First-principles data

O adatom on Nb(100) by r²SCAN+rVV10 → minimum adatom–Nb distance in the ground-state adsorption geometry 2.22 Å, elevation above the unadsorbed surface's outermost atom at the energetically lowest site 0.65 Å, q_Bader at the most stable adsorption site -1.33 e, abs(m_s) of the adatom from Hirshfeld partitioning, lowest-energy adsorption site 0.00 Bohr magnetons